Simulation summary

(11-20) trigonal BaSrPt surface (space group P3m1, trigonal), d_slab = 8.8 Å
functional: r2SCAN
electron work function: 2.55 eV

Sr2Sb2Te, slab model of the (101) surface, thickness ≈ 12 Å, indices referred to the ordered cell, Nb substituted for the outermost Sb
functional: LDA
electron work function: 2.20 eV

(110) cubic PuRu surface (space group Pm-3m, cubic), d_slab = 11.7 Å
functional: LDA
remark: doubtful
electron work function: 3.40 eV

(110) cubic ZrCu2In surface (space group Fm-3m, cubic), d_slab = 9.0 Å
functional: r2SCAN+SOC
electron work function: 4.53 eV

Rh2Sn3 (space group P63/mmc), (11-20) surface, 4.2 Å film
functional: r2SCAN
electron work function: 4.49 eV

(001) orthorhombic Ta3Mo surface (space group Pmma, orthorhombic), d_slab = 9.2 Å
functional: r2SCAN+SOC
electron work function: 4.91 eV

(11-20) rhombohedral Sc4PtNi2Au surface (space group R-3m, rhombohedral), d_slab = 11.4 Å
functional: PBEsol
electron work function: 3.58 eV

(100) tetragonal ZrMo4 surface (space group I4/m, tetragonal), d_slab = 14.3 Å
functional: SG4
electron work function: 4.21 eV

Mn2Fe2Co (space group Fmmm), (010) surface, 5.9 Å film
functional: r2SCAN
remark: doubtful
electron work function: 4.34 eV

(100) tetragonal V7Cr surface (space group I4/mmm, tetragonal), d_slab = 10.4 Å
functional: PBEsol
electron work function: 4.87 eV

(311) cubic BaB6 surface (space group Pm-3m, cubic), d_slab = 6.4 Å
functional: r2SCAN
electron work function: 3.33 eV
experimental value: BaB6 (Pm-3m): work function = 3.4 eV (thermionic emission)

PdPb2, slab model of the (100) surface, ~14 Å thick, outermost Pb replaced by In
functional: r2SCAN+SOC
electron work function: 4.08 eV

(001) monoclinic IrBi2 surface (space group C2/m, monoclinic), d_slab = 17.5 Å
functional: PBEsol
electron work function: 3.95 eV

(001) monoclinic Mg2La8In surface (space group C2/m, monoclinic), d_slab = 22.8 Å
functional: HSE06
electron work function: 2.96 eV

(11-20) rhombohedral SrPtAl2 surface (space group R-3m, rhombohedral), d_slab = 10.8 Å
functional: MGGAC
electron work function: 3.79 eV

(10-10) hexagonal Zr3Mn3Ge2Si surface (space group P-62m, hexagonal), d_slab = 11.3 Å
functional: r2SCAN
remark: doubtful
electron work function: 3.52 eV

(100) tetragonal SrCuZnGe2 surface (space group P4/nmm, tetragonal), d_slab = 8.6 Å
functional: r2SCAN
electron work function: 3.82 eV

Mn2AlSi, slab model of the (100) surface, thickness ≈ 8 Å, indices referred to the ordered cell, Zn substituted for the outermost Al
functional: HSE06
remark: doubtful
electron work function: 4.51 eV

Hf6AlAs2 (space group P-62m), (10-10) surface, 18.8 Å film
functional: PBEsol
electron work function: 3.75 eV

(10-10) hexagonal TaNiGa surface (space group P-62m, hexagonal), d_slab = 21.7 Å
functional: PBEsol
electron work function: 4.33 eV

(001) monoclinic Pd4Au3In2 surface (space group C2/m, monoclinic), d_slab = 8.3 Å
functional: r2SCAN+rVV10
electron work function: 4.90 eV

(110) cubic MnRhNiGa surface (space group F-43m, cubic), d_slab = 4.2 Å
functional: r2SCAN+rVV10
electron work function: 4.57 eV

TiPd3 (space group I4/mmm), (100) surface, 7.7 Å film
functional: r2SCAN+rVV10
electron work function: 4.54 eV

half-Heusler HfPtPb (space group F-43m), (110) surface, 11.3 Å film
functional: r2SCAN
electron work function: 4.20 eV